| Formula | Space group | System | experiment | Functional | Remark | Heat of formation [eV atom⁻¹] |
|---|---|---|---|---|---|---|
| Ti4GaAlC2 | P-6m2 | - | - | DFT-PBEsol | - | -0.80 |
| AsTaSe4 | Cmmm | - | - | DFT-PBEsol | - | -0.24 |
| Ag3 O2 Rb1 | P-3m1, #164 | - | - | revPBE | - | -0.40 |
| rammelsbergite (nickel diarsenide) | - | - | - | DFT (LDA) | - | -0.25 |
| Mg2ZrSnO6 | P4/mmm | - | - | MACE-MPA-0 (machine-learned potential) | - | -2.10 |
| B6N5P | R32 | - | - | DFT (LDA) | doubtful: it includes the strain energy of another functional's geometry | -1.18 |
| ScB3N4 | Amm2 | - | - | MACE-MPA-0 (machine-learned potential) | doubtful: it includes the strain energy of another functional's geometry | -0.64 |
| Al1 Ni2 Se2 | I4/mmm, #139 | - | - | DFT (LDA) | doubtful: it relaxed to a cell whose proportions differ from the given one's by over 8% | -0.05 |
| Mo1 Re1 Se8 W2 | Pm, #6 | - | - | DFT (LDA) | - | -0.44 |
| ordered Sc0.5In0.5N | C2/m, #12 | - | - | DFT-PBEsol | - | -0.96 |
| TiSnS4 | P2/m | - | - | SCAN | doubtful: it includes the strain energy of another functional's geometry | -0.91 |
| Ba2 Nb1 O6 Sn1 | P4/mmm, #123 | - | - | DFT-PBEsol | - | -2.61 |
| Al1 C2 Cr4 Ge1 | P-6m2, #187 | - | - | DFT-PBEsol | - | -0.19 |
| Ir3 Pd2 Ru1 Si3 | Amm2, #38 | - | - | PET-OMat-S (machine-learned potential) | - | -0.47 |
| ordered BaZr0.5Ti0.5O3 | Pmm2, #25 | initial symmetry Pmm2 | - | DFT-PBE | doubtful: it includes the strain energy of another functional's geometry | -3.17 |
| Nb2 Ru7 Ta5 | P4/mmm, #123 | - | - | revPBE | doubtful: it includes the strain energy of another functional's geometry | -0.29 |
| ordered CoSi0.25Ge0.75 | Pm, #6 | - | - | DFT (LDA) | - | -0.35 |
| Ga2Al2AsSb3 | P-4m2 | - | - | MACE-MPA-0 (machine-learned potential) | - | -0.20 |
| ordered AlAs0.875Sb0.125 | Pmm2, #25 | - | - | PET-OMat-S (machine-learned potential) | - | -0.43 |
| ordered Ge0.5Si0.5O2 | P321, #150 | - | - | SevenNet-0 (machine-learned potential) | - | -2.23 |
| Hg1 Pb1 Se1 Te1 | P3m1, #156 | - | - | DFT (r2SCAN) | doubtful: it includes the strain energy of another functional's geometry | -0.26 |
| MnAs (manganese arsenide) | P63/mmc, #194 | input structure in space group P63/mmc | formation enthalpy = -57 kJ/mol (hexagonal, 298 K) | DFT-PBEsol | - | -0.21 |
| As1 Cd2 P1 Sr1 | P4mm, #99 | - | - | DFT (r2SCAN) | - | -0.61 |
| Nb2Se5 | I4/mmm | - | - | SevenNet-l3i5 (machine-learned potential) | - | -0.30 |